DFT results

## Mn3Ge in Pm-3n, +2% uniaxial strain along [001]
DFT-PBEsol results
density: 8.758 g/cm³
mean distance to the nearest neighbour: 2.297 Å
shortest distance from Mn to its first shell of neighbours: 2.210 Å
longest distance from Mn to its first shell of neighbours: 2.773 Å
mean transverse strain: -0.596 %

## In4PSb3 in P-4m2
DFT-PBEsol results
density: 5.526 g/cm³
mean distance to the nearest neighbour: 2.733 Å
lattice constant a: 4.496 Å
lattice constant c: 12.72 Å
mean distance from the P site to its 4 nearest neighbours: 2.623 Å

## ZrCuP in P-62m
DFT-PBE results
density: 6.775 g/cm³
mean distance to the nearest neighbour: 2.517 Å
lattice constant a: 6.560 Å
lattice constant c: 3.665 Å
mean distance from the Cu site to its 12 nearest neighbours: 2.765 Å

## Ga4PAsSb2 in P3m1
DFT-PBEsol results
density: 5.240 g/cm³
mean distance to the nearest neighbour: 2.487 Å
lattice constant a: 4.118 Å
lattice constant c: 13.56 Å
mean distance from the Ga site to its 4 nearest neighbours: 2.532 Å

## rock-salt ZrN in Fm-3m
DFT-PBEsol results
density: 7.449 g/cm³
lattice constant a: 4.544 Å
experiment: density 7.09 g/cm³ (cubic, 298 K), a = 4.576 Å (cubic, combustion-synthesized powder)

## NbMo in Cmmm
DFT (r2SCAN) results
density: 9.409 g/cm³
mean distance to the nearest neighbour: 2.768 Å
lattice constant a: 3.220 Å
lattice constant b: 4.597 Å
lattice constant c: 4.504 Å
shortest distance from Mo to another atom: 2.768 Å

## rock-salt PbTe
DFT-PBEsol results
density: 8.343 g/cm³
mean distance to the nearest neighbour: 3.218 Å
lattice constant a: 6.436 Å
mean distance from the Pb site to its 6 nearest neighbours: 3.218 Å
experiment: density 8.2459 g/cm³ (altaite, 298 K, X-ray), a = 6.45 Å (286 K)

## Cd2OS in P3m1
DFT-PBEsol results
density: 5.588 g/cm³
mean distance to the nearest neighbour: 2.281 Å
lattice constant a: 3.846 Å
lattice constant c: 6.329 Å
mean distance from the Cd site to its 4 nearest neighbours: 2.371 Å

## Bi2Te3 in Pnma
PBE+D3(BJ) results
density: 8.019 g/cm³
mean distance to the nearest neighbour: 3.009 Å
lattice constant a: 12.49 Å
lattice constant b: 4.336 Å
lattice constant c: 12.25 Å
mean distance from the Te site to its first shell of neighbours: 3.047 Å
experiment: Bi2Te3 (trigonal, R-3m): density 7.86 g/cm³

## Ag3Sb in P-6m2
DFT-PBEsol results
density: 9.628 g/cm³
mean distance to the nearest neighbour: 2.890 Å
lattice constant a: 3.068 Å
lattice constant c: 9.424 Å
shortest distance from Ag to another atom: 2.832 Å
experiment: Ag3Sb (dyscrasite, Pmm2): density 9.71 g/cm³ (measured specific gravity)

## ScTaGeO in P-6m2
DFT-PBEsol results
density: 9.176 g/cm³
mean distance to the nearest neighbour: 2.403 Å
lattice constant a: 3.118 Å
lattice constant c: 13.52 Å
mean distance from the Ge site to its 6 nearest neighbours: 2.747 Å

## In2AlSb3 in C222
DFT (r2SCAN) results
density: 5.187 g/cm³
mean distance to the nearest neighbour: 2.739 Å
lattice constant a: 6.427 Å
lattice constant b: 19.27 Å
lattice constant c: 6.431 Å